DFT results

transition-state theory on CCSD(T)//PBE0-D3(BJ) run on gas-phase reaction ZnH(NMe2) → Zn + HNMe2 (remark: not checked against measurements) finished: lg(k∞/s⁻¹) at T = 200 °C = -12.0, lg(k∞/s⁻¹) at T = 300 °C = -7.6, lg(k∞/s⁻¹) at T = 400 °C = -4.4
HSE06-D3//r²SCAN+rVV10 run on GaCl3 on hydroxylated wurtzite ZnO(0001) (5.6 bridging OH/nm²), molecular adsorption, coverage 0.92 nm⁻² (remark: not checked against measurements; partly dissociated, with a bond stretched by over 18%; the slab has an unscreened polarization field; counts from the monomer, though the vapour can be largely dimers; at best metastable, as a reacted form is lower in r2SCAN+rVV10; a bond of the surface opens) finished: adsorption energy, defined as E(adsorbate/surface) − E(surface) − E(free adsorbate) = -3.35 eV
transition-state theory on optB88-vdW//r²SCAN+rVV10 run on clean Mo(110), reaction AlEt3 → C6H14Al* + H* (by C-H scission; AlEt3 = triethylaluminium) at a full inhibitor layer of butanethiol (bound by BuSH → C4H9S* + ½ H2; 5.9 per nm²), 1.54 nm² periodic slab, gas held at 10 Pa (remark: not checked against measurements; a structure isn't fully relaxed; from a constrained structure, not a true saddle; the inhibitors move aside, over an unknown barrier; with estimated vibrations) finished: Arrhenius activation energy of the reaction from the adsorbed state at 250 °C = 3.18 eV, log k (base 10, k in s⁻¹) for the surface reaction from the adsorbed state at 250 °C = -20.0, base-10 logarithm of the reactive sticking coefficient, 250 °C = -31.7
r²SCAN run on amorphous In-Ga-Zn oxide (In:Ga:Zn = 2:3:1), In atom (with a share of the trapped electrons; neighbours O at 2.12, 2.15, 2.23 and 2.42 Å; nearest metal In at 2.95 Å; 1.82 Å from the defect) at an O vacancy holding one H (charge -1; as H on metal; the missing O was bonded to 2 In, 1 Ga and 1 Zn; nearest metals In at 1.5 Å, In at 1.8 Å, In at 2.6 Å, In at 2.8 Å and Ga at 3.4 Å) (remark: not checked against measurements; a learned potential made the glass; metals trap two of the electrons, and in HSE06 such forms are almost never as stable as charge +1; without the cell's charged background, about 0.2 eV higher per unit of positive charge; with the core hole its sign may differ) finished: In 1s binding energy shift in the initial-state approximation, relative to the In mean in the pristine film = 0.72 eV, change in the atom's initial-state In 1s binding energy on introducing the defect = 0.52 eV
scalar-relativistic MP2 run on free pair of neutral iron and zirconium atoms, lowest electronic state found, unrestricted calculation (remark: less sure, as one determinant describes the pair poorly; unlike r2SCAN's) finished: number of excess majority-spin electrons at a distance of 1.8 Å = 2
ωB97X-D3(BJ) run on product complex of the vapor-phase ligand redistribution In(CH3)3 + SiH2I2 → In(CH3)2I + SiH2ICH3, singlet state finished: entropy minus the summed entropies of the isolated reactants, all at 1 bar and 298 K = -171.1 J/(mol K), In–I distance for the extra bond between the two reactants = 3.02 angstrom, In-I Mayer bond order (extra bond between the reactants) = 0.32, Hirshfeld charge of the first reactant fragment = 0.05 e
r²SCAN run on Cu3Al [No. 59], Al-on-Cu antisite, Wyckoff multiplicity 4, point symmetry m.., axes chosen so that b > a finished: Ω_rel (supercell size: 128 sites) = 3.8 Å³
transition-state theory on r²SCAN+rVV10 run on Ir(111) bearing 3.9 terrace Cl per nm², etch step *IrCl3 + *Cl → IrCl4(g) (the Ir is an adatom, and takes Cl from the terrace), in-plane supercell area: 1.02 nm2 (remark: not checked against measurements; the products lie above the transition state) finished: log10(k/s⁻¹) for barrier crossing at 25 °C = 5.2, log10(k/s⁻¹) for barrier crossing at 250 °C = 8.3, log10(k/s⁻¹) for barrier crossing at 600 °C = 10.0
HSE06 on r²SCAN geometries run on amorphous In-Ga-Zn oxide (In:Ga:Zn = 1:3:2), Ga atom (bonded to 4 O; 2.74 Å from the defect) at interstitial H (charge -1; as a hydroxyl; nearest metals Ga at 2.4 Å, Zn at 2.5 Å, Zn at 2.5 Å, Zn at 2.7 Å and Ga at 2.7 Å) (remark: such values missed their lab check; a learned potential made the glass; metals trap two of the electrons, and in HSE06 such forms are almost never as stable as charge +1; includes a lasting rearrangement of the glass; the sign means little, as η is near 1) finished: quadrupole interaction constant C_Q of the ⁷¹Ga nucleus = -11.3 MHz
DD-RSH-CAM run on cubic boron monophosphide, interstitial O (remark: a further charge may be stable; a lower state may be missing; this method missed its lab check) finished: sole stable charge state = 0.00 e
RPBE//rev-vdW-DF2 run on TiCpCl adsorbed on N/Ti-terminated TiN(100) (remark: the same calculation in rev-vdW-DF2 missed its lab check) finished: E_f (vs. Ti(s), CH4(g), HCl(g), H2(g)) = 4.20 eV
r²SCAN+rVV10 run on t-phase ZrO2 (P42/nmc) with 6.25% Sr (cation-site basis) and 3.12% compensating O vacancies (O-site basis), zero external stress, random alloy modelled by one Zr30Sr2O62 SQS (remark: not checked against measurements) finished: shortest axis of the pseudocubic unit cell = 5.111 angstrom, second-longest pseudocubic lattice parameter = 5.127 angstrom, longest cell edge in the pseudocubic setting = 5.178 angstrom
rev-vdW-DF2 run on the transition state for diffusion of H into the Al-terminated Al3Ta(110) surface, 1.4 H atoms/nm², between its most stable site up to 2.15 Å deep and that 2.15 to 4.3 Å deep finished: maximum host-atom displacement = 0.37 angstrom, lattice distortion energy of the host = 0.34 eV
PBE0-D3(BJ) on r²SCAN+rVV10 geometries run on densified glassy SiO2, one H2O molecule, most favorable site in one cell, center to nearest glass atom 1.6 Å before insertion, shortest contact after insertion 1.64 Å for H–O (remark: not checked against measurements; the glass is a bond-switching model) finished: dissolution energy (referenced to the free gas, negative if favorable) = -0.54 eV
DFT-LDA run on Hf0.5Zr0.5O2:Ga (Pca2₁, 6.25% cation-site substitution, 1.56% of O sites vacant for charge balance), uniform cation-plane-crossing switching path through Pbcm (oxygen crosses), (001) film, ε_biax = +2%, one quasirandom Hf15Zr15Ga2O63 cell (remark: not checked against measurements) finished: transition-state energy for polarization switching, relative to the initial polar state = 146.3 meV per formula unit, E_reversed − E_initial (dopants fixed in place) = 5.6 meV per formula unit, spontaneous polarisation along c, taken as half the switched charge = 71.7 μC/cm²
RPBE run on PtAg3 [No. 221] (remark: not checked against measurements) finished: ballistic conductance per unit area across the (001) plane = 0.660 ×10¹⁵ S/m², ballistic conductance per unit area across the (110) plane = 0.692 ×10¹⁵ S/m², ballistic conductance per unit area across the (111) plane = 0.680 ×10¹⁵ S/m², average Sharvin conductance per unit area over all plane orientations = 0.671 ×10¹⁵ S/m²
rev-vdW-DF2 run on sublimation Cu2(C10H19N2)2(s) → Cu2(C10H19N2)2(g) (C10H19N2 has SMILES CC(C)(C)N=C1CCC(C)(C)[N-]1), P21/c molecular crystal with 2 formula units in the primitive unit cell (remark: this method missed its lab check on differences between like compounds) finished: zero-point energy difference (gas − solid) = -1.3 kJ/mol
ωB97M-V/SMD//B3LYP-D4 run on second transition state in the aqueous cleavage of the Si-O bond of Si(OSi(OH)3)F2-OSi(OH)3 (a cluster model of SiO2) by water, 3 further explicit waters, in pure water, associative path; at this point: H transfer finished: Wiberg bond order between the central Si and the leaving O = 0.68, IAO partial charge of the central Si = 1.98 e, partial charge on the leaving oxygen from intrinsic atomic orbital analysis = -1.03 e
PBEsol on HSE06 geometries run on InGaZnO4 [P2/m], Al on Zn's site next to a vacancy of In, Ga and Zn ordered in rows, charge -1, spin 1/2, on the In site with 6 O at a mean 2.19 Å, about Cs symmetry, nucleus: Zn with 5 O at 1.96 to 2.22 Å, 2.02 Å from the atom with the most spin (remark: the isotropic part lacks core polarization) finished: isotropic part of the zinc-67 hyperfine coupling = -23.4 MHz, axial hyperfine parameter b(⁶⁷Zn) (where A∥ = a + 2b) = 5.91 MHz
PBEsol + Boltzmann transport with a constant mean free path run on MgPt5As [No. 123], r2SCAN-relaxed structure (remark: not checked against measurements) finished: transverse orbital magnetoresistance Δρ/ρ at Bλ = 100 T nm (averaged over three axes) = 1.4 %, transverse orbital magnetoresistance Δρ/ρ at Bλ = 1000 T nm (averaged over three axes) = 30 %, orbital Δρ/ρ (B ∥ I, three-axis average, Bℓ = 100 T nm) = 0.41 %, orbital Δρ/ρ (B ∥ I, three-axis average, Bℓ = 1000 T nm) = 12 %
TASK on r²SCAN+rVV10 geometries run on 2H-WS2 (P63/mmc) with Ta on 3.12% of the W sites (5.7×10²⁰ cm⁻³), bulk layered crystal, periodic array of neutral dopants, at the undoped r2SCAN+rVV10 lattice, no spin-orbit coupling (remark: not checked against measurements) finished: free holes per dopant = 1
LDA on r²SCAN+rVV10 geometries run on free-standing (101)-oriented film of polar orthorhombic HfO2 (Pmn21, 6 cation layers thick), indexed on a 3.4 × 5.1 × 3.8 Å cell, with 1 × (OH⁻ added on the positive face and H⁺ added on the negative face) per 26 Å² cell, faces named by its polarization as cut (remark: not checked against measurements) finished: total energy of the corresponding bulk phase relative to the bulk m-phase (P21/c) = 101.0 meV per cation
PW6B95-D3(BJ)//ωB97X-D3(BJ) run on gas-phase ligand exchange Pt(CH3)2(cod) + Si2H6 → PtH(CH3)(cod) + CH3SiH2SiH3, cod: 1,5-cyclooctadiene (remark: not checked against measurements; part of the path wasn't followed, so the barrier may be higher) finished: singlet TS enthalpy at 298 K with respect to the isolated reactants (step 2 of 2) = 48.7 kJ/mol
LAK on r²SCAN geometries run on a-In–Ga–Zn–O with cation ratio In:Ga:Zn = 10:1:1, O atom (of a hydroxyl; neighbours Zn at 2.08 Å (which has 4 O), In at 2.18 Å (5 O), In at 2.35 Å (6 O); H at 0.985 Å; 0.99 Å from the defect) at interstitial H (charge +1; as a hydroxyl; nearest metals In at 2.5 Å, In at 2.7 Å, Zn at 2.7 Å, In at 2.9 Å and In at 3.1 Å) (remark: such values missed their lab check; a learned potential made the glass) finished: C_Q (e²qQ/h) of ¹⁷O = -5.54 MHz, EFG tensor asymmetry = 0.41
ωB97M-V without VV10//ωB97X-D3(BJ) run on gaseous SnMeBr, name: bromo(methyl)tin finished: dipole moment μ = 2.86 D
scalar-relativistic CCSD(T) run on free pair of neutral nitrogen and niobium atoms, lowest state identified, atoms colliding head-on, vs. initial relative kinetic energy (remark: not checked against measurements; less sure, as one determinant describes the pair poorly) finished: r_min(E = 100 eV) = 0.821 angstrom
r²SCAN+rVV10 run on polar orthorhombic Hf0.5Zr0.5O2 with Ti substituting for 6.25% of the cations, -3% biaxial strain relative to the polar phase's (001) plane, lowest-energy orientation for this phase, one Hf15Zr15Ti2O64 SQS cell (remark: not checked against measurements) finished: calculated bandgap (counting any defect levels) = 3.45 eV
ωB97M-V//PBE0-D3(BJ) run on gas-phase reaction ScMe3 + H2O → ScMe2(OH) + CH4 (remark: not checked against measurements) finished: reaction enthalpy at 298 K = -198.1 kJ/mol, Gibbs free energy change of the reaction at 298 K and 1 bar = -192 kJ/mol, Gibbs free energy change of the reaction at 500 K and 1 bar = -188 kJ/mol, Gibbs free energy change of the reaction at 700 K and 1 bar = -183 kJ/mol
HSE06 ΔSCF on r²SCAN+rVV10 geometries run on p(2×2) asymmetric-dimer reconstruction of clean Si(100), Cl atom (bonded to Si) of intact adsorbed SiMe2Cl2, θ = 0.85 nm⁻² (remark: its lab check passed, but had no case like this; at best metastable, as a reacted form is lower) finished: BE(Cl 2p3/2) relative to E_vac of the surface prior to adsorption (single-line experimental calibration) = 205.70 eV
HSE06 + Boltzmann transport with a constant mean free path run on α-pentatantalum trisilicide [No. 140], r2SCAN-relaxed structure (remark: not checked against measurements) finished: transverse orbital magnetoresistance Δρ/ρ at Bλ = 100 T nm (averaged over three axes) = 3.5 %, transverse orbital magnetoresistance Δρ/ρ at Bλ = 1000 T nm (averaged over three axes) = 63 %, orbital Δρ/ρ (B ∥ I, three-axis average, Bℓ = 100 T nm) = 1.9 %, orbital Δρ/ρ (B ∥ I, three-axis average, Bℓ = 1000 T nm) = 28 %
r²SCAN+rVV10 run on HfO2:Sr (Pca2₁, 9.38% cation-site substitution, 4.69% of O sites vacant for charge balance), fully relaxed, one Hf29Sr3O61 special quasirandom structure (SQS), single-domain, x_1 along the long axis and x_3 along P, with P referenced to fluorite (remark: not checked against measurements; the polar phase is strongly distorted; uncertain, as one strain is very soft; functionals disagree widely) finished: d33 = -2.0 pm/V
RPBE//rev-vdW-DF2 run on surface-bound AlF on the mixed Al/Rh-terminated (110) plane of RhAl, periodic surface cell of 1.01 square nanometres (remark: not checked against measurements; the surface itself rearranges; at best metastable in rev-vdW-DF2) finished: average chemisorption or physisorption energy per adsorbate at 13.8 per nm², negative if bound = -1.68 eV